r2SCAN+rVV10 run on a free-standing (011) film of 8 cation layers cut from polar orthorhombic (Pca21) Hf0.5Zr0.5O2, polar axis c, Hf and Zr in alternate planes, with 1 × (NH2⁻ added on the positive face and H⁺ added on the negative face) per 37 Å² cell (remark: not checked against measurements) finished: mean cation Bader charge in cation layer 7 (counted from the polarization's positive face) = 2.68 e, mean cation Bader charge in cation layer 8 (counted from the polarization's positive face) = 2.62 e
r2SCAN+rVV10 run on isolated slab with 8 metal-atom layers built from bulk P42/nmc ZrO2 in the (112) orientation, hkl for a 3.6 × 3.6 × 5.2 Å cell, surface substitution of 1 × (2 N for 3 O) per 37 Å² cell per side (remark: not checked against measurements; it may have no barrier to the lower form; only metastable) finished: mean cation Bader charge in cation layer 7 (counted from the face with the higher vacuum level) = 2.58 e, mean cation Bader charge in cation layer 8 (counted from the face with the higher vacuum level) = 2.46 e